With DFT-PBEsol, we obtain for a sheet of TiMoTe4 (remark: doubtful) an E_vac − EF of 5.01 eV.
Calculations on a neutral W-on-Se antisite (site 3 of 3) in W2SSe3 [P3m1] (24-atom cell, from the pure elements) with SevenNet-l3i5 (machine-learned potential) (remark: doubtful: it includes the strain energy of another functional's geometry) yield a formation energy E_f of 5.91 eV.
Calculations on substitutional Cl on the S site (Cl_S) (site 3 of 3) in rhombohedral W₂S₃Te [#160] (8.33% Cl) with PBE+D3(BJ) yield an a-axis length of 3.228 Å, a lattice parameter c of 37.87 Å, an average distance from the impurity site to the 3 nearest atoms of 2.482 Å and a volumetric strain based on volume per atom of 0.119 %.
With DFT-PBE, we obtain for the (11-20) surface of CaAl2PbSi [P3m1] (4.3 Å film) a mean nearest-neighbor separation of 2.661 Å, a vertical distance between the film's topmost and bottommost nuclei of 3.505 Å and a smallest interatomic separation of 2.484 Å.
Calculations on a neutral N vacancy (site 1 of 2) in β-Nb2N [P-31m] (27-atom cell, Nb-rich) with PET-OMat-S (machine-learned potential) yield a formation energy E_f of 0.47 eV.
With SevenNet-0 (machine-learned potential), we obtain for trigonal AlGa₂F₉ (aluminum gallium fluoride) [#164] a bulk modulus B0 of 113 GPa.
Calculations on a sheet of trigonal Ga₂TeSe [#164] (2 layers) with PBE+D3(BJ) (remark: doubtful) yield a valence band maximum below the vacuum level of 5.48 eV.
Calculations on MnSe [Fm-3m] with DFT (r2SCAN) yield a N(E) within ~0.2 eV of EF of 0.361 states/eV per atom, a Fermi velocity averaged over the Fermi surface of 6.708 10⁵ m/s, a spin polarization near the Fermi level of 7.06 % and a largest local spin magnetic moment μ_spin of 4.247 μ_B.
With optB88-vdW, we obtain for orthorhombic In₂AlGaP₂As₂ [#42] an E_mix (ref. InGaPAs and InAlPAs, both Pmm2) of 1.187 meV per atom.
Calculations on O substituting for N (next to 1 B) in AlB2N2P [Cm] (5% O) with r²SCAN+D3(BJ) yield an a-axis length of 10.84 Å, a unit cell dimension b of 2.893 Å, a lattice parameter c of 4.849 Å, a mean nearest-neighbor distance dNN of the dopant site of 1.416 Å and a volumetric strain based on volume per atom of -1.847 %.
Calculations on trigonal Hf₂ZrS₂Se₄ [#156] with PET-OMat-S+D3(BJ) (machine-learned potential) yield an elastic tensor component C44 of 15.79 GPa and a VRH Poisson's ratio of 0.221.
Calculations on substitutional Zn on the Ga site (Zn_Ga) (site 2 of 2) in monoclinic GaAl₂P₃ (gallium aluminum phosphide) [#8] (25% Zn) with DFT-PBE yield an a-axis length of 20.16 Å, a unit cell dimension b of 3.872 Å, a lattice parameter c of 6.407 Å, an average distance from the impurity site to the 4 nearest atoms of 2.379 Å and a volumetric strain based on volume per atom of -0.249 %.